Computed values

Crystal & Space group & System & Theory & Result \\
\hline
SrZnGaGe2 & No. 119 & on the lattice of SrMgGaGe2 & HSE & calculated band gap 0.00 eV \\
Sr4Sc4In3Ga & No. 107 & - & PET-OMat-S (machine-learned potential) & volume 31.7 Å³ per atom \\